Relaxed structures from a DFT study of the reaction Ga-O + H2S → Ga-SH + H-O of one molecule with one Ga-O bond in amorphous Ga2O3

They can include metastable forms, forms that only their symmetry keeps from distorting, and reference structures, such as a clean host or a free molecule. Many lattices were held, and may come from another functional. Learned potentials proposed many of the starting structures, and made any amorphous part.

A cell of the film with the gas or its products, at a minimum along the reaction's path (42 Ga, 2 H, 63 O and 1 S atoms), relaxed in r2SCAN+rVV10:
108
Lattice="11.1142 0.0982 0.0598 0.1027 10.4354 0.2634 0.0527 0.2653 10.5203" pbc="T T T"
O 9.41 6.303 0.297
O 10.24 9.083 0.391
O 5.557 9.759 0.916
Ga 3.745 9.965 0.866
O 0.531 1.752 0.96
Ga 10.511 0.353 1.139
O 7.464 8.073 1.12
Ga 2.559 4.814 1.346
Ga 6.735 6.277 1.304
Ga 9.276 7.795 1.296
O 0.946 5.747 1.723
O 5.045 6.919 1.671
O 1.042 9.663 1.712
O 3.14 3.112 1.98
Ga 1.951 1.757 2.128
O 8.317 2.913 2.116
O 3.252 0.259 2.218
H 9.881 3.368 2.381
Ga 6.509 9.101 2.508
O 9.359 10.517 2.725
O 6.312 0.473 2.903
O 7.521 5.832 2.9
O 10.19 7.619 2.869
Ga 7.966 1.333 2.974
O 3.39 5.347 2.967
O 2.266 7.855 3.022
S 10.899 3.712 3.279
Ga 0.746 6.807 3.28
Ga 3.948 7.109 3.363
Ga 4.108 3.708 3.538
Ga 7.757 4.046 3.455
Ga 1.759 9.624 3.509
O 5.936 3.571 3.629
O 5.008 8.674 3.577
O 1.339 1.06 3.711
O 7.746 8.506 3.794
Ga 4.651 10.506 3.928
H 10.634 2.584 3.964
Ga 9.567 9.002 4.091
O 4.112 1.834 4.368
Ga 7.643 6.783 4.566
O 0.341 8.943 4.573
O 7.859 2.125 4.709
O 0.717 5.841 4.903
Ga 5.947 2.251 5.029
O 8.364 4.843 5.115
O 3.122 9.869 5.051
O 3.383 6.751 5.204
Ga 2.408 1.385 5.297
O 4.003 4.282 5.384
O 9.251 7.287 5.463
O 9.398 10.187 5.548
O 1.731 3.216 5.582
Ga 2.349 5.112 5.638
O 5.966 0.45 5.664
Ga 10.14 5.55 5.774
O 6.249 6.617 5.75
Ga 3.141 8.299 6.085
Ga 5.429 5.03 6.235
Ga 11.174 9.755 6.349
O 0.754 0.853 6.422
Ga 8.217 3.307 6.521
O 6.296 3.385 6.468
Ga 7.881 10.544 6.515
O 10.059 3.782 6.571
Ga 0.391 2.674 6.7
O 3.299 0.976 7.028
O 1.552 8.467 6.998
O 4.587 8.516 7.191
Ga 4.902 10.305 7.243
O 8.337 1.545 7.334
Ga 9.023 7.754 7.322
O 7.433 8.891 7.273
O 2.16 5.536 7.529
O 10.465 6.389 7.489
Ga 6.188 7.387 7.644
Ga 0.963 6.981 7.887
O 10.166 9.148 7.859
O 5.333 5.662 7.988
O 7.932 6.618 8.248
Ga 2.024 0.908 8.379
O 1.184 2.596 8.392
O 7.91 3.869 8.475
O 5.548 0.336 8.555
O 4.294 3.496 8.81
Ga 2.886 4.657 8.991
Ga 6.069 4.314 9.144
Ga 7.99 1.955 9.182
Ga 9.991 10.284 9.295
Ga 4.809 1.82 9.364
O 0.899 10.223 9.353
Ga 8.607 5.402 9.48
O 5.797 7.928 9.483
O 0.938 7.214 9.728
O 10.222 4.5 9.838
O 8.145 10.459 9.765
O 3.189 1.128 9.927
O 9.844 1.647 9.85
Ga 0.166 2.928 9.921
Ga 6.617 9.515 9.947
O 6.382 2.529 9.989
O 1.575 4.341 10.325
O 3.629 5.739 10.37
O 6.95 5.305 10.507
Ga 4.356 7.394 10.488
O 3.083 8.723 10.629
Ga 1.187 8.872 10.626
Ga 11.212 5.864 10.677

A cell of the film with the gas or its products, at a minimum along the reaction's path (42 Ga, 2 H, 63 O and 1 S atoms), relaxed in r2SCAN+rVV10:
108
Lattice="11.1142 0.0982 0.0598 0.1027 10.4354 0.2634 0.0527 0.2653 10.5203" pbc="T T T"
O 9.441 6.299 0.325
O 10.274 9.062 0.418
O 5.56 9.718 0.909
Ga 3.75 9.944 0.856
Ga 10.55 0.36 1.149
O 0.495 1.839 1.054
O 7.477 8.029 1.131
Ga 2.609 4.829 1.349
Ga 9.289 7.789 1.327
Ga 6.76 6.223 1.388
H 8.87 2.946 1.532
O 1.049 5.828 1.685
O 5.082 6.923 1.705
O 1.102 9.711 1.691
O 7.985 2.74 1.881
O 3.152 3.129 2.002
Ga 2.015 1.728 2.091
O 3.289 0.262 2.208
Ga 6.487 9.036 2.503
O 9.39 10.491 2.722
O 6.299 0.42 2.89
O 10.233 7.621 2.881
Ga 7.952 1.215 2.977
O 3.427 5.355 2.98
O 7.554 5.781 2.972
O 2.269 7.881 3.059
S 10.265 4.123 3.197
Ga 0.778 6.779 3.287
Ga 3.945 7.116 3.398
Ga 4.178 3.725 3.537
Ga 1.748 9.651 3.525
O 6.006 3.598 3.632
Ga 7.939 3.989 3.552
O 5.002 8.669 3.605
O 1.351 1.125 3.695
H 10.596 2.968 3.804
O 7.747 8.478 3.785
Ga 4.659 10.505 3.928
Ga 9.569 8.957 4.13
O 4.157 1.837 4.363
O 7.919 2.201 4.571
Ga 7.628 6.77 4.611
O 0.339 8.99 4.587
O 0.768 5.859 4.928
Ga 6.007 2.271 5.01
O 3.116 9.896 5.051
O 3.396 6.763 5.229
Ga 2.439 1.419 5.281
O 8.268 4.902 5.336
O 4.04 4.286 5.385
O 9.271 7.311 5.445
O 9.38 10.209 5.545
O 1.755 3.226 5.584
Ga 2.387 5.114 5.646
O 6.033 0.479 5.669
Ga 10.154 5.519 5.718
O 6.207 6.654 5.77
Ga 3.141 8.318 6.093
Ga 5.474 5.015 6.245
O 0.791 0.853 6.438
Ga 11.173 9.781 6.358
O 6.307 3.349 6.496
O 10.082 3.769 6.569
Ga 7.905 10.526 6.579
Ga 0.413 2.674 6.695
Ga 8.221 3.401 6.654
O 3.33 0.998 7.024
O 1.551 8.475 7.005
O 4.596 8.544 7.185
Ga 4.931 10.327 7.223
O 8.341 1.572 7.343
Ga 9.048 7.728 7.32
O 7.448 8.875 7.299
O 2.184 5.536 7.536
O 10.473 6.369 7.459
Ga 6.188 7.383 7.649
Ga 0.967 6.968 7.868
O 10.157 9.16 7.853
O 5.368 5.639 8.004
Ga 2.023 0.885 8.346
O 7.949 6.617 8.265
O 1.187 2.576 8.402
O 7.931 3.87 8.541
O 5.57 0.327 8.551
O 4.3 3.49 8.829
Ga 2.912 4.67 8.996
Ga 7.994 1.926 9.206
Ga 6.073 4.308 9.193
Ga 4.803 1.805 9.348
Ga 10.018 10.254 9.325
O 0.915 10.205 9.365
Ga 8.627 5.43 9.512
O 5.803 7.922 9.475
O 0.934 7.196 9.708
O 8.165 10.437 9.772
O 3.186 1.105 9.919
O 9.865 1.626 9.898
Ga 0.202 2.928 9.939
O 10.217 4.474 9.901
Ga 6.628 9.498 9.94
O 6.377 2.508 9.983
O 1.602 4.344 10.326
O 3.69 5.721 10.38
O 6.971 5.3 10.544
Ga 4.401 7.383 10.517
Ga 0.124 5.747 10.649
Ga 1.206 8.838 10.63
O 3.096 8.684 10.652

A cell of the film after the reaction (42 Ga, 2 H, 63 O and 1 S atoms), relaxed in r2SCAN+rVV10:
108
Lattice="11.1142 0.0982 0.0598 0.1027 10.4354 0.2634 0.0527 0.2653 10.5203" pbc="T T T"
O 9.443 6.276 0.339
O 10.283 9.07 0.394
O 5.564 9.741 0.884
Ga 3.746 9.942 0.855
O 0.5 1.852 1.034
Ga 10.546 0.382 1.132
O 7.487 8.051 1.094
H 7.169 2.713 1.252
Ga 2.619 4.837 1.331
Ga 9.301 7.795 1.303
Ga 6.771 6.252 1.353
O 1.057 5.83 1.664
O 5.093 6.949 1.678
O 1.103 9.729 1.672
O 7.955 2.71 1.839
O 3.156 3.136 1.991
Ga 2.01 1.74 2.079
O 3.292 0.273 2.199
Ga 6.484 9.044 2.481
O 9.392 10.49 2.702
O 6.295 0.423 2.877
O 7.549 5.785 2.937
O 10.245 7.631 2.855
Ga 7.959 1.208 2.964
O 3.443 5.37 2.956
O 2.28 7.896 3.031
S 10.248 4.129 3.199
Ga 0.792 6.79 3.26
Ga 3.95 7.128 3.385
Ga 4.172 3.734 3.527
Ga 7.942 3.985 3.487
Ga 1.749 9.662 3.508
O 5.999 3.605 3.601
O 5.004 8.677 3.588
O 1.35 1.135 3.68
O 7.749 8.475 3.75
H 10.577 2.989 3.835
Ga 4.658 10.51 3.922
Ga 9.571 8.954 4.111
O 4.159 1.844 4.354
O 7.928 2.216 4.537
Ga 7.63 6.766 4.581
O 0.343 8.995 4.567
O 0.788 5.867 4.895
Ga 6.014 2.277 4.981
O 3.113 9.906 5.035
O 3.405 6.78 5.216
Ga 2.435 1.429 5.27
O 8.252 4.904 5.306
O 4.043 4.301 5.367
O 9.271 7.311 5.407
O 9.38 10.213 5.519
O 1.758 3.238 5.576
Ga 2.391 5.128 5.634
Ga 10.157 5.502 5.649
O 6.044 0.49 5.655
O 6.211 6.671 5.746
Ga 3.15 8.335 6.084
Ga 5.486 5.028 6.215
Ga 11.181 9.789 6.336
O 0.789 0.865 6.42
O 6.306 3.355 6.47
O 10.08 3.769 6.542
Ga 8.222 3.404 6.617
Ga 7.913 10.525 6.565
Ga 0.418 2.686 6.693
O 3.331 1.011 7.01
O 1.556 8.481 6.988
O 4.609 8.577 7.171
Ga 4.943 10.363 7.22
O 8.343 1.579 7.318
Ga 9.06 7.716 7.291
O 7.461 8.871 7.279
O 10.486 6.375 7.4
O 2.199 5.539 7.527
Ga 6.194 7.4 7.621
Ga 0.968 6.969 7.845
O 10.162 9.161 7.826
O 5.371 5.653 7.976
Ga 2.045 0.906 8.348
O 7.959 6.619 8.261
O 1.206 2.592 8.395
O 5.607 0.37 8.539
O 7.919 3.865 8.522
O 4.345 3.492 8.857
Ga 2.927 4.664 8.983
Ga 8.025 1.927 9.182
Ga 6.088 4.332 9.156
O 0.934 10.212 9.341
Ga 10.041 10.258 9.296
Ga 4.848 1.81 9.405
Ga 8.642 5.425 9.501
O 5.81 7.934 9.452
O 0.93 7.21 9.686
O 8.183 10.442 9.748
O 10.273 4.523 9.771
O 3.21 1.115 9.917
O 9.886 1.633 9.855
Ga 0.196 2.944 9.928
Ga 6.644 9.505 9.924
O 6.431 2.514 10.06
O 1.623 4.345 10.32
O 3.702 5.73 10.36
O 6.979 5.283 10.542
Ga 4.404 7.394 10.493
Ga 0.138 5.758 10.623
O 3.098 8.692 10.633
Ga 1.209 8.849 10.613

A cell of the film with the gas or its products, at a minimum along the reaction's path (42 Ga, 2 H, 63 O and 1 S atoms), relaxed in r2SCAN+rVV10:
108
Lattice="11.1142 0.0982 0.0598 0.1027 10.4354 0.2634 0.0527 0.2653 10.5203" pbc="T T T"
Ga 11.153 5.617 0.252
O 9.401 6.324 0.367
O 10.233 9.14 0.422
O 5.548 9.792 0.919
Ga 3.741 9.983 0.906
O 0.565 1.766 0.96
O 7.463 8.125 1.14
Ga 10.51 0.402 1.177
Ga 6.721 6.348 1.307
Ga 9.273 7.848 1.313
Ga 2.569 4.858 1.39
O 5.037 7.001 1.671
O 1.04 9.698 1.746
O 0.955 5.765 1.813
O 3.123 3.152 2.032
Ga 1.999 1.738 2.112
O 8.277 2.929 2.218
O 3.273 0.253 2.275
Ga 6.48 9.136 2.512
O 9.361 10.577 2.768
O 6.26 0.503 2.883
O 7.472 5.919 2.938
O 10.179 7.668 2.89
Ga 7.906 1.353 3.016
O 3.463 5.377 2.98
O 2.28 7.892 3.022
S 10.687 3.706 3.182
Ga 0.741 6.89 3.341
Ga 7.752 4.149 3.441
Ga 3.948 7.143 3.389
Ga 1.776 9.664 3.537
Ga 4.125 3.731 3.581
O 5.022 8.679 3.635
O 1.331 1.112 3.712
H 10.402 2.481 3.651
O 5.961 3.585 3.718
O 7.74 8.595 3.816
H 0.614 3.709 3.976
Ga 4.686 10.51 4.047
Ga 9.58 9.059 4.089
O 4.074 1.883 4.394
Ga 7.591 6.889 4.582
O 0.371 8.932 4.592
O 7.785 1.862 4.851
O 0.682 5.823 4.904
Ga 5.903 2.257 5.094
O 3.1 9.896 5.096
O 8.316 4.788 5.157
O 3.328 6.786 5.222
Ga 2.382 1.417 5.319
O 3.992 4.325 5.427
O 9.21 7.272 5.471
O 5.815 0.405 5.627
O 1.71 3.259 5.611
O 9.441 10.136 5.609
Ga 2.338 5.155 5.697
Ga 10.104 5.571 5.814
O 6.227 6.646 5.777
Ga 3.108 8.319 6.127
Ga 7.756 0.221 6.154
Ga 5.437 5.042 6.273
O 0.735 0.883 6.421
Ga 11.186 9.758 6.389
O 6.27 3.378 6.531
Ga 8.199 3.346 6.588
O 10.049 3.813 6.615
Ga 0.371 2.69 6.732
O 3.267 1.011 7.073
O 1.53 8.485 7.05
O 7.413 8.969 7.224
Ga 8.998 7.837 7.316
O 4.543 8.521 7.25
Ga 4.849 10.312 7.295
O 8.328 1.577 7.379
O 10.435 6.44 7.504
O 2.135 5.576 7.581
Ga 6.185 7.437 7.659
O 10.179 9.161 7.922
O 5.349 5.696 8.016
Ga 0.92 7.013 7.959
O 7.93 6.712 8.292
Ga 2.025 0.963 8.446
O 1.172 2.639 8.424
O 7.905 3.93 8.508
O 5.541 0.389 8.568
O 4.284 3.537 8.859
Ga 2.865 4.685 9.036
Ga 7.987 1.994 9.22
Ga 6.066 4.359 9.185
Ga 9.976 10.333 9.318
Ga 4.809 1.861 9.409
O 0.892 10.27 9.383
Ga 8.615 5.47 9.499
O 5.798 7.972 9.499
O 10.232 4.561 9.841
O 0.914 7.24 9.799
O 8.138 10.502 9.81
O 9.833 1.698 9.887
O 3.19 1.177 9.992
O 6.384 2.575 10.024
Ga 0.149 2.975 9.958
Ga 6.609 9.564 9.952
O 1.57 4.378 10.381
O 3.623 5.78 10.399
O 6.956 5.351 10.541
Ga 4.343 7.44 10.489
O 3.071 8.771 10.621
Ga 1.175 8.916 10.656

A cell of the film with the gas or its products, at a minimum along the reaction's path (42 Ga, 2 H, 63 O and 1 S atoms), relaxed in r2SCAN+rVV10:
108
Lattice="11.1142 0.0982 0.0598 0.1027 10.4354 0.2634 0.0527 0.2653 10.5203" pbc="T T T"
Ga 0.072 5.523 0.151
O 9.408 6.234 0.442
O 10.252 9.101 0.389
O 5.49 9.747 0.85
Ga 3.673 9.959 0.891
Ga 10.508 0.476 1.14
O 0.468 1.957 1.108
O 7.463 8.068 1.148
Ga 6.687 6.318 1.335
Ga 9.279 7.824 1.275
Ga 2.64 4.871 1.367
O 5.015 7.03 1.615
O 1.052 5.838 1.726
O 1.072 9.799 1.655
O 3.153 3.16 2.02
Ga 2.011 1.769 2.102
O 8.22 2.9 2.22
O 3.286 0.267 2.262
Ga 6.48 9.188 2.416
O 9.296 0.176 2.495
O 6.233 0.529 2.816
O 3.569 5.366 2.948
O 10.218 7.675 2.855
O 2.38 7.984 2.924
Ga 7.892 1.341 3.029
O 7.279 5.925 3.057
Ga 0.844 7.002 3.211
Ga 4.001 7.147 3.359
Ga 7.723 4.145 3.48
Ga 1.81 9.725 3.493
Ga 4.189 3.708 3.572
S 10.122 4.469 3.6
O 5.109 8.657 3.618
O 1.327 1.166 3.701
O 6 3.42 3.728
O 7.783 8.731 3.744
H 10.293 3.201 4.013
Ga 9.648 9.115 3.997
Ga 4.71 10.478 4.046
O 4.06 1.862 4.391
H 0.661 5.015 4.379
Ga 7.391 7.13 4.534
O 0.422 8.933 4.525
O 1.094 5.835 4.713
O 7.785 1.707 4.926
Ga 5.871 2.146 5.137
O 3.109 9.89 5.068
O 3.432 6.834 5.177
Ga 2.387 1.439 5.302
O 4.231 4.342 5.408
O 9.037 7.13 5.417
O 7.816 4.595 5.493
O 5.774 0.26 5.561
O 1.781 3.314 5.631
O 9.468 9.993 5.626
Ga 2.622 5.164 5.732
Ga 9.689 5.378 5.791
O 6.156 6.729 5.788
Ga 3.136 8.322 6.11
Ga 5.839 4.891 6.211
O 0.741 0.898 6.387
Ga 11.219 9.735 6.38
Ga 7.872 10.547 6.411
O 9.938 3.653 6.604
Ga 0.4 2.738 6.703
O 6.174 3.03 6.725
Ga 8.123 3.07 6.719
O 1.522 8.446 6.985
O 3.269 1.006 7.056
O 10.473 6.361 7.265
Ga 9.018 7.765 7.26
O 4.494 8.493 7.327
O 7.421 8.906 7.258
Ga 4.826 10.279 7.28
O 8.402 1.349 7.507
O 2.217 5.587 7.556
Ga 6.185 7.361 7.652
Ga 0.901 6.946 7.855
O 10.193 9.075 7.92
O 5.518 5.556 7.951
O 8.002 6.638 8.293
Ga 2.001 0.963 8.398
O 1.156 2.644 8.416
O 5.565 0.374 8.522
O 7.912 3.791 8.6
O 4.273 3.507 8.915
Ga 2.877 4.671 9.023
Ga 6.059 4.279 9.238
O 0.845 10.287 9.314
Ga 9.922 10.301 9.275
Ga 4.791 1.812 9.39
Ga 7.967 1.926 9.354
Ga 8.604 5.408 9.541
O 5.828 7.906 9.475
O 10.283 4.586 9.733
O 0.87 7.227 9.689
Ga 6.582 9.53 9.889
O 3.154 1.148 9.958
O 9.852 1.662 9.965
Ga 0.162 2.989 9.969
O 8.129 10.453 9.96
O 6.337 2.502 10.101
O 1.594 4.379 10.371
O 3.663 5.776 10.352
Ga 4.329 7.457 10.441
O 3.029 8.762 10.544
O 6.956 5.306 10.58
Ga 1.135 8.921 10.56

A cell of the film after the reaction (42 Ga, 2 H, 63 O and 1 S atoms), relaxed in r2SCAN+rVV10:
108
Lattice="11.1142 0.0982 0.0598 0.1027 10.4354 0.2634 0.0527 0.2653 10.5203" pbc="T T T"
O 9.433 6.269 0.391
O 10.272 9.117 0.401
O 5.537 9.737 0.857
Ga 3.735 9.969 0.893
O 0.469 1.969 1.114
O 7.458 8.052 1.143
Ga 10.492 0.498 1.165
Ga 2.659 4.809 1.335
Ga 6.697 6.29 1.343
Ga 9.275 7.837 1.258
O 5.006 6.966 1.636
O 1.057 5.741 1.699
O 1.071 9.832 1.675
O 3.192 3.111 1.975
Ga 2.026 1.731 2.086
O 8.27 2.883 2.241
O 3.287 0.235 2.267
O 9.26 0.146 2.484
Ga 6.484 9.144 2.451
O 6.236 0.486 2.836
O 10.212 7.686 2.836
O 2.28 7.908 2.943
Ga 7.877 1.335 3.034
O 3.467 5.329 2.977
O 7.299 5.892 3.046
Ga 0.765 6.845 3.147
Ga 3.951 7.121 3.337
Ga 7.751 4.113 3.507
Ga 1.784 9.684 3.499
Ga 4.186 3.684 3.554
S 10.133 4.628 3.566
O 5.048 8.642 3.591
O 1.331 1.164 3.692
O 5.988 3.368 3.662
O 7.774 8.653 3.766
H 10.609 3.405 3.866
Ga 9.621 9.108 4.006
Ga 4.702 10.469 4.051
O 4.038 1.855 4.397
O 0.375 8.989 4.549
Ga 7.455 7.026 4.566
O 7.767 1.721 4.918
O 0.857 6.156 4.981
Ga 5.861 2.166 5.141
O 3.092 9.869 5.059
O 3.38 6.794 5.166
Ga 2.369 1.438 5.291
O 4.237 4.333 5.393
O 7.713 4.608 5.43
H 0.972 7.026 5.435
O 9.101 7.125 5.454
O 5.759 0.268 5.564
O 1.753 3.359 5.617
O 9.424 10.004 5.628
Ga 2.608 5.121 5.743
Ga 10.065 5.506 5.734
O 6.146 6.765 5.787
Ga 3.167 8.309 6.097
Ga 5.843 4.903 6.188
O 0.722 0.928 6.359
Ga 11.181 9.781 6.37
Ga 7.855 10.584 6.424
O 9.963 3.758 6.542
Ga 0.37 2.748 6.693
O 6.167 3.028 6.741
Ga 8.133 3.167 6.671
O 1.499 8.388 6.895
O 3.252 1.002 7.046
Ga 9.018 7.786 7.281
O 4.485 8.499 7.336
O 7.422 8.936 7.285
Ga 4.822 10.289 7.286
O 10.503 6.404 7.382
O 8.431 1.425 7.465
O 2.229 5.599 7.564
Ga 6.191 7.369 7.651
O 5.513 5.564 7.938
Ga 0.943 6.985 7.943
O 10.212 9.102 7.916
O 7.989 6.674 8.305
Ga 2.028 0.979 8.424
O 1.142 2.632 8.398
O 5.562 0.364 8.532
O 7.936 3.828 8.568
O 4.3 3.503 8.908
Ga 2.919 4.676 9.006
Ga 6.091 4.287 9.204
Ga 7.996 1.936 9.297
O 0.892 10.264 9.308
Ga 9.966 10.304 9.29
Ga 4.829 1.821 9.396
Ga 8.618 5.429 9.519
O 5.819 7.911 9.476
O 10.281 4.571 9.747
O 0.926 7.248 9.756
Ga 6.613 9.519 9.885
O 8.154 10.455 9.905
O 3.185 1.161 9.972
O 9.872 1.658 9.954
Ga 0.176 2.984 9.965
O 6.383 2.51 10.076
O 1.616 4.363 10.328
O 3.677 5.77 10.35
Ga 4.341 7.451 10.457
O 6.973 5.307 10.565
Ga 0.128 5.774 10.649
O 3.057 8.768 10.591
Ga 1.166 8.949 10.617

A cell of the film with the gas or its products, at a minimum along the reaction's path (42 Ga, 2 H, 63 O and 1 S atoms), relaxed in r2SCAN+rVV10:
108
Lattice="10.7767 0.0736 0.2596 0.0737 10.7479 0.222 0.2595 0.2242 10.6648" pbc="T T T"
Ga 5.155 0.114 0.169
Ga 3.039 7.852 0.335
O 7.669 2.528 0.368
Ga 7.136 7.101 0.582
O 5.331 6.64 0.669
O 1.951 3.204 0.836
O 10.183 9.35 0.973
Ga 9.945 5.526 1.238
Ga 8.305 10.02 1.429
O 5.081 3.612 1.551
O 6.486 10.464 1.72
O 4.148 0.655 1.934
O 9.942 3.806 1.907
Ga 0.441 8.38 1.919
Ga 8.577 2.545 1.95
Ga 5.031 5.394 2.004
O 2.279 8.173 1.95
O 7.785 8.184 2.039
O 8.95 0.727 2.195
Ga 0.863 3.173 2.274
O 10.451 6.787 2.489
Ga 4.417 2.305 2.693
O 6.769 5.71 2.655
O 5.023 8.302 2.984
O 0.52 1.612 3.196
Ga 5.15 10.153 3.155
O 1.185 4.66 3.313
O 3.823 5.802 3.305
Ga 6.634 7.479 3.373
O 7.762 3.197 3.461
Ga 3.306 7.695 3.595
O 10.753 9.489 3.645
O 2.919 2.757 3.676
Ga 9.911 0.447 3.784
Ga 0.144 6.006 3.973
Ga 2.774 4.519 4.198
O 2.885 9.482 4.231
O 5.466 2.323 4.278
Ga 7.46 4.927 4.269
O 1.599 7.231 4.341
H 8.964 7.6 4.407
O 9.177 5.491 4.571
Ga 1.611 1.608 4.772
Ga 1.121 9.15 4.829
O 8.344 0.672 4.851
Ga 7.316 2.241 5.028
O 6.67 6.649 5.006
O 5.438 10.29 4.982
O 0.272 0.12 5.224
S 9.047 8.452 5.444
O 2.967 0.697 5.639
Ga 4.672 1.355 5.646
O 0.891 2.982 5.694
O 3.928 7.589 5.742
O 0.24 5.972 5.893
O 7.688 3.887 5.967
O 2.915 4.968 5.952
Ga 3.6 9.5 6.013
Ga 7.229 10.197 6.103
Ga 2.042 6.672 6.245
H 8.42 7.632 6.323
Ga 9.36 5.259 6.438
O 6.431 1.128 6.456
Ga 5.56 7.052 6.555
O 1.65 8.657 6.568
O 5.537 5.175 6.917
O 6.432 8.742 6.96
Ga 10.162 0.301 7.079
O 4.455 2.443 7.214
Ga 3.981 4.207 7.251
Ga 0.376 3.18 7.383
O 8.651 10.134 7.449
O 8.14 6.101 7.657
Ga 7.057 4.54 7.802
O 4.095 9.988 7.786
O 9.864 1.899 7.879
O 9.866 4.484 8.121
O 1.825 6.591 8.084
Ga 5.845 1.638 8.245
Ga 0.969 8.269 8.333
O 0.403 10.167 8.428
O 7.314 2.777 8.546
O 4.94 7.373 8.452
O 1.657 3.501 8.627
Ga 5.7 9.055 8.704
O 9.953 7.893 8.883
O 3.779 4.662 8.985
Ga 9.557 6.07 9.139
Ga 8.699 9.291 9.068
Ga 3.056 10.232 9.255
O 6.278 10.758 9.268
Ga 8.842 2.012 9.495
Ga 2.078 5.336 9.463
O 6.404 4.94 9.62
Ga 4.868 6.02 9.667
O 7.271 8.415 9.775
O 2.026 8.767 9.795
O 2.03 0.692 9.983
O 5.114 2.028 10.06
Ga 1.57 2.478 10.134
O 0.354 5.659 10.072
O 8.857 10.828 10.225
Ga 11.013 10.878 10.447
O 10.533 1.964 10.497
O 4.409 9.556 10.509
Ga 6.243 3.392 10.579
O 3.235 6.289 10.72
O 8.69 6.089 10.857

A cell of the film after the reaction (42 Ga, 2 H, 63 O and 1 S atoms), relaxed in r2SCAN+rVV10:
108
Lattice="10.7767 0.0736 0.2596 0.0737 10.7479 0.222 0.2595 0.2242 10.6648" pbc="T T T"
Ga 5.213 0.117 0.249
Ga 3.003 7.895 0.274
O 7.72 2.532 0.374
Ga 7.183 7.065 0.421
O 1.945 3.273 0.745
O 5.405 6.574 0.701
O 10.252 9.435 0.962
Ga 9.95 5.505 1.253
Ga 8.312 10.014 1.397
O 5.182 3.631 1.619
O 7.839 8.141 1.775
O 6.494 10.444 1.818
O 2.313 8.21 1.922
Ga 0.467 8.419 1.895
O 4.156 0.674 1.981
Ga 8.638 2.525 1.951
O 9.979 3.809 1.978
Ga 5.148 5.409 2.106
Ga 0.946 3.2 2.248
O 8.952 0.717 2.253
O 10.492 6.805 2.446
Ga 4.521 2.308 2.749
O 6.835 5.777 2.812
O 5.111 8.248 3.039
O 0.713 1.57 3.083
O 1.187 4.681 3.349
Ga 6.841 7.607 3.343
Ga 4.981 10.096 3.251
O 3.872 5.771 3.351
O 7.796 3.166 3.455
Ga 3.359 7.643 3.53
Ga 10.063 0.487 3.746
O 3.007 2.797 3.689
O 10.846 9.461 3.673
Ga 0.156 6.087 3.946
O 3.03 9.464 4.183
O 5.574 2.255 4.308
Ga 2.773 4.526 4.251
Ga 7.556 4.846 4.261
O 1.686 7.236 4.311
S 8.161 9.172 4.412
O 9.143 5.691 4.621
Ga 1.675 1.602 4.741
Ga 1.253 9.168 4.799
O 8.922 1.121 5.128
Ga 7.44 2.228 5.093
H 8.927 8.325 5.12
O 5.341 10.269 5.09
O 6.663 6.652 5.169
O 0.512 10.832 5.429
O 3.01 0.714 5.644
O 0.884 2.989 5.594
Ga 4.726 1.348 5.677
H 7.4 6.97 5.722
O 3.89 7.556 5.8
O 0.191 6.272 5.873
O 7.644 3.919 5.955
O 2.864 4.946 6.02
Ga 3.642 9.505 6.041
Ga 7.034 10.016 6.21
Ga 2.071 6.706 6.263
O 6.527 1.061 6.449
Ga 9.395 5.437 6.471
O 1.722 8.692 6.562
Ga 9.898 0.43 6.761
Ga 5.358 6.97 6.755
O 5.425 5.121 7.014
O 6.342 8.565 7.049
O 4.527 2.412 7.253
Ga 0.386 3.129 7.293
O 8.612 9.967 7.292
Ga 3.845 4.114 7.371
O 8.11 6.073 7.693
Ga 7.025 4.524 7.79
O 4.182 10.001 7.787
O 9.892 1.87 7.884
O 9.966 4.522 8.012
O 1.842 6.608 8.109
Ga 5.898 1.617 8.288
Ga 0.959 8.304 8.291
O 7.358 2.768 8.519
O 1.736 3.458 8.471
O 4.837 7.371 8.626
O 10.854 10.147 8.615
Ga 5.752 9.01 8.803
O 10.005 7.774 8.921
Ga 8.886 9.298 8.987
O 3.756 4.613 9.111
Ga 9.595 5.985 9.161
Ga 3.154 10.286 9.238
O 6.289 10.744 9.309
Ga 8.86 1.995 9.493
Ga 2.089 5.374 9.51
O 6.403 4.91 9.624
O 7.38 8.397 9.648
O 2.035 8.861 9.721
O 2.007 0.749 9.79
Ga 4.855 5.962 9.783
Ga 1.564 2.53 10.049
O 5.18 2.025 10.116
O 0.353 5.512 10.084
O 8.824 10.844 10.22
Ga 11.019 10.895 10.33
O 10.551 1.987 10.479
O 4.427 9.58 10.544
Ga 6.292 3.397 10.633
O 8.69 5.959 10.85
O 3.205 6.328 10.777
